* UAs2 (010) (space group Pnma), 5.7 Å thick film: CHGNet 0.3.0 (machine-learned potential) surface formation energy 0.9 J/m^2
* Rh2Ni3 (space group Immm): PBEsol formation enthalpy 0.1 eV per atom
* SnSeTe (110) (space group C2/m), 7.6 Å thick film: PBEsol surface formation energy 0.3 J/m^2
* AgZn4 (001) (space group C2/m), 16.5 Å thick film: r2SCAN average nearest-neighbour interatomic distance 2.622 Å, z_max − z_min of the slab's atomic positions 15.47 Å, shortest interatomic distance 2.464 Å
* TiSiC2 (11-20) (space group R3m), 7.9 Å thick film: r2SCAN (remark: doubtful: the cells may differ in a second way, such as a distortion that only some of them made, so their differences needn't come from the stated change) ionisation energy 4.2 eV
* TlNi3O6 (space group C2/m): HSE06 (remark: doubtful: it includes the strain energy of another functional's geometry) formation enthalpy -0.7 eV per atom
* Sr3ScIn12 (space group P4/mmm), point defect Sc_Sr (q = 0) (site 2 of 2), supercell of 32 atoms: r2SCAN density of states within about 0.4 eV of the Fermi energy 0.494 states/eV per atom
* La3Al2 (space group P4/mbm): PET-OMat-S (machine-learned potential) elastic tensor component C44 26.97 GPa, Poisson's ratio (Hill) 0.328
* CsNaTlBi (space group R3m): PBEsol (remark: doubtful: the gap is so narrow that the bands may be inverted) direction-averaged hole mass mh (harmonic mean) 0.322 mₑ
* TiMo4S8Se2 (space group Cm): r2SCAN (remark: doubtful: it includes the strain energy of another functional's geometry) formation enthalpy -1.0 eV per atom
* EuIrSn2 (space group Cmcm): PBEsol mean atomic volume 22 Å³ per atom
* MgBeSe2 (010) (space group Cm), 5.8 Å thick film: PET-MAD-S 1.6+D3(BJ) (machine-learned potential) surface formation energy 0.6 J/m^2